Simulation summary

Formula; Symmetry; Functional; CIE L*; a*; b*; CIELAB chroma C*
cubic CaMg₇; Fm3̄m; r2SCAN meta-GGA; 95; 0.00; 4; 4
MnCr2AsO8; Cmmm; r²SCAN+U; 53; -3; -6; 7